DFT results

Formula  Symmetry  System  Method  Result
trigonal Mg5Ga2O8  P-3m1  spin polarisation off  r²SCAN  mean atomic volume 9.8 Å3/atom
tetragonal ScGa3O3  P-4m2  -  r²SCAN  formation energy per atom -1.95 eV/atom
triclinic NaLi4Sc6Cr3O6(CO3)10  P1  -  r²SCAN  formation energy per atom -2.32 eV/atom
rhombohedral Li7GaCr6O14  R-3  -  r2SCAN+U  largest local moment 2.42 μ_B; magnetization 0.00 T; energy by which FM order is favored over the best competing order -38 meV per magnetic atom
rhombohedral Li2Co2Rh2Ga5  R-3m  -  r²SCAN  bulk elastic modulus 111 GPa
tetragonal CsCeMnCl7  P4_2/mmc  -  r2SCAN+U  formation energy per atom -2.03 eV/atom
triclinic ZrMoO3  P-1  -  the learned potential PET-MAD, at its own relaxed structure and not DFT's  equilibrium volume predicted by a machine-learned interatomic potential 12.46 Å3/atom; ML-potential energy of formation for structures optimised with the same potential -2.793 eV/atom; ΔE_MLIP vs. competing phases (all phases MLIP-relaxed) 94 meV atom⁻¹
cubic RbBaLuSeO6  F-43m  -  r²SCAN  shear modulus G 96 GPa; Young modulus 236 GPa
tetragonal CaZnUO5  I4/mmm  -  r²SCAN  formation energy per atom -2.75 eV/atom
antifluorite Ca2Si  -  -  AFQMC on cohesion (with the RPA's size correction)  AFQMC atomization energy per atom 3.30 eV/atom; correlation share of E_coh 39 %
Cd3Se2S  Cc  (13-3) surface  r2SCAN+rVV10  E_surf 0.51 J m-2
Sn3O5Te  P21  -  r2SCAN+rVV10  mean atomic volume 16.2 Å3/atom
Cu2Zn2O3  I41/amd  -  r²SCAN  mean atomic volume 12.6 Å3/atom
Fe2MoO6  P21/c  -  r2SCAN+U  shear modulus G 54 GPa; Young modulus 140 GPa
monoclinic ZrTa2O7  Cm  -  r²SCAN  formation energy per atom -3.25 eV/atom
orthorhombic CuNi2O3  Ama2  -  r2SCAN+U  largest local moment 1.63 μ_B; magnetization 0.00 T; energy by which FM order is favored over the best competing order -31 meV per magnetic atom